{"formula": "α-cristobalite SiO2(101) slab bearing 4.9 single silanols (≡Si-OH) per square nanometer of surface", "case": "band of the Hf-Cl stretch of Cl bonded to Hf (the lower in wavenumber of 2 such; one mode per cell) at the reacting site after the step Si-O-H* + HfCl4 → Si-O-HfCl3* + HCl (earlier: SiCl4 binds at O-H and loses Cl as HCl, then H2O replaces the grafted group's Cl with OH, releasing HCl (three times)), 1.6 nm² supercell", "xc": "rev-vdW-DF2", "remark": "the product may have lower forms", "average length of the stretching bonds [angstrom]": 2.401}